Al3GaO4 [C2], +2% biaxial strain in the (001) plane | GGA-PBEsol | onset of strong absorption (10 per μm): 2.614 eV | reflectance at 589 nm: 17.39 % | refractive index at 589 nm: 2.430 | extinction coefficient at 589 nm: 0.000 | refractive index at 193 nm: 2.094 | extinction coefficient at 193 nm: 0.944
Cd2Ba7Li2P12O40 [P-1, No. 2] | GGA-PBEsol (remark: without LO-TO splitting) | top optical phonon: 1218 cm⁻¹
Ba2HfSnS6 [Pmn21] | M05-2X | theoretical band gap: 4.71 eV
CrNiF5 [C2/c, No. 15] | GGA-PBEsol | energy of formation: -2.11 eV per atom
Ir6CrNb [P4/mmm, No. 123] | SevenNet-l3i5 (machine-learned potential) | bulk modulus: 315 GPa
GaAl5As6 [Pmm2], at 0.5 GPa | PBEsol+SOC | theoretical band gap: 1.21 eV
Cs2CdAsH [P21/m] | HSE06 | onset of strong absorption (10 per μm): 2.352 eV | reflectance at 589 nm: 23.81 % | refractive index at 589 nm: 2.906 | extinction coefficient at 589 nm: 0.016 | refractive index at 193 nm: 1.691 | extinction coefficient at 193 nm: 1.177
Ga2HgTe2Se2 [P1, No. 1] | GGA-PBEsol (remark: without LO-TO splitting) | top optical phonon: 239 cm⁻¹
MgGeAs2 [I-42d, No. 122], at 0.5 GPa | AK13 | mean electron mass: 0.22 electron masses
Pb2GeO4 [I4/mmm, No. 139] | HSE06 | density: 9.597 g/cm³ | mean distance to the nearest neighbour: 2.111 Å | lattice constant a: 3.853 Å | lattice constant c: 12.85 Å | mean distance from the Pb site to its 9 nearest neighbours: 2.699 Å
Pb5MgSe6 [C2/m] | r²SCAN | volume: 28.1 Å³ per atom
rock-salt InAs [Fm-3m, No. 225], at 1 GPa | GGA-PBEsol | density of states within about 0.2 eV of the Fermi level: 0.556 states/eV per atom | mean Fermi velocity: 8.588 10⁵ m/s | shear modulus (Hill average): 29.77 GPa | Young's modulus (Hill average): 79.14 GPa | elastic constant C11: 162.6 GPa | elastic constant C12: 34.54 GPa [expt.: InAs (F-43m) at ambient pressure: shear modulus 30.5 GPa (isotropic average), Young's modulus 76 GPa (polycrystal)]